Calculated properties

compound; space group; system; method; cleavage energy [J/m2]
Nb2CSSe; P3m1, No. 156; 2D sheet, 1 monolayer; r²SCAN+D3(BJ); 0.56
MgPSe3; R-3, No. 148; 2D sheet, 1 monolayer; HSE06+D3; 0.20
SnSSe; P6_3mc, No. 186; 2D sheet, 2L; r²SCAN+D3(BJ); 0.30
WReS4; P-1, No. 2; 2D sheet, 2L; r²SCAN+D3(BJ); 0.44
SrMgBiI; R-3m, No. 166; 2D sheet, 2L; SevenNet-0+D3(BJ) (machine-learned potential); 0.18
HfTeSe4; C2/m; sheet, 3 layers; HSE06+D3; 0.24
Sc3CF3; R-3, No. 148; 2D sheet, 1 monolayer; rVV10; 0.43
Sb2STe2; R-3m, No. 166; 2D sheet, 2L; r²SCAN+D3(BJ); 0.33